| Compound | Symmetry | System | Theory | Remark | Result |
|---|---|---|---|---|---|
| MAX-phase niobium gallium carbide | - | - | phonons alone in PBEsol, at 300 K | - | 300 K mean free path of conduction electrons 6.7 nm |
| RbSrSb | P4/nmm | - | r2SCAN+rVV10 | - | pressure dependence of the mean index of refraction d⟨n⟩/dP 1.33 10⁻³ per GPa; maximum stress-optic constant C 29.6 per TPa; maximum acousto-optical figure of merit n⁶p²/(ρv³) for longitudinal sound waves 9.72 10⁻¹⁵ s³/kg; largest Brillouin scattering figure of merit n⁷p²/ρv 80.4 10⁻⁹ m² s/kg |
| PbSc2Br6Cl2 | P2, No. 3 | - | r2SCAN | - | ε_inf 3.95; lowest optical phonon frequency 18 cm-1; maximum zone-center phonon frequency with LO-TO splitting 334 cm-1; total width of the hyperbolic bands 168 cm-1; lowest polar phonon frequency 33 cm-1 |
| Th3Sb | I-4 | - | r2SCAN | - | transport spin polarization (negative if minority spins dominate) 0.0 %; smallest unscreened plasma frequency for any polarisation direction 1.55 eV; plasma frequency maximized over polarization directions 1.67 eV; ρλ product 33.8 10⁻¹⁶ Ω m²; ρλ along the best axis 32.1 10⁻¹⁶ Ω m²; resistivity–mean free path product along the least favorable axis 37.7 10⁻¹⁶ Ω m² |
| CsCuTiSe3 | Cmc21, No. 36 | - | r2SCAN+rVV10 | - | mass density 5.26 g/cm^3; energy relative to the most stable decomposition products 20 meV/atom; cohesive energy 4.15 eV atom⁻¹ |
| A15 Ti3Ir | - | - | r2SCAN | - | formation energy per atom -0.6 eV atom⁻¹ |
| Zr3Ru3Sb2As | P-62m | - | r2SCAN | - | formation energy per atom -0.7 eV atom⁻¹ |
| CaPa2N4 | P2/m, No. 10 | - | HSE06 | - | calculated E_gap 2.6 eV |
| NiAs-type platinum monobismuthide | - | - | r2SCAN | - | intrinsic resistivity at 300 K 12 μΩ·cm |
| NbO2(OCN) | P21/m | - | r2SCAN | - | ε_inf 3.75 |
| PtGaGe | F-43m, No. 216 | wavelength: 300, thickness: 10 | PBEsol, for the best-conducting or the mean polarisation | above a zero of ε1 at 4.69 eV that is too damped to count | first plasmon energy Ep (best-conducting or mean polarisation) 14.87 eV |
| ordered Ba0.5Sr0.5TiO3 | Cm, No. 8 | - | r2SCAN+rVV10 | - | volume 12 Å^3/atom |
| Tl2NiPtO6 | R3, No. 146 | - | r2SCAN+U | - | formation energy per atom -0.9 eV atom⁻¹ |
| Na2SbAsSe4 | C2, No. 5 | - | at 0 K, r2SCAN+rVV10 | - | maximum clamped Pockels coefficient r^S 77.22 pm/V; largest product of refractive index cubed and clamped Pockels coefficient 1824.8 pm/V; maximum clamped electro-optic figure of merit n³r/ε (ε along the field) 49.26 pm/V |
| shandite-type Co3InSnS2 | - | - | r2SCAN+rVV10 | - | volume 15 Å^3/atom |
| Zr3O | R-3c, No. 167 | - | r2SCAN | - | total magnetic moment per atom 0.0 Bohr magnetons per atom |
| BiSbS2I2 | P21/m, No. 11 | - | r2SCAN+rVV10 | - | formation energy per atom -0.4 eV atom⁻¹ |
| ScRh3H2 | R-3m, No. 166 | - | r2SCAN | - | formation energy per atom -0.5 eV atom⁻¹ |
| V2Re2FeSi | Cmmm, No. 65 | - | r2SCAN | - | total magnetic moment per atom 0.0 Bohr magnetons per atom |
| LaNiPb | I41md, No. 109 | - | r2SCAN | - | total magnetic moment per atom 0.0 Bohr magnetons per atom |
| CeB2C | R-3m, No. 166 | - | r2SCAN | - | total magnetic moment per atom 0.0 Bohr magnetons per atom |
| hexagonal yttrium indium oxide | P63cm, No. 185 | - | r2SCAN | - | shear elastic modulus 64 GPa; modulus of elasticity 170 GPa |
| Ca5Tl4F2 | I4/mmm | - | r2SCAN+rVV10 | - | formation energy per atom -1.5 eV atom⁻¹ |
| WReB | Fmmm | - | r2SCAN | - | calculated E_gap 0.0 eV |